monoclinic Ag2LiPd3O6 (P2/m) by PBEsol -> mean atomic volume 12 Å³/atom
NiWTe (P3m1) by rVV10 -> mean atomic volume 18 Å³/atom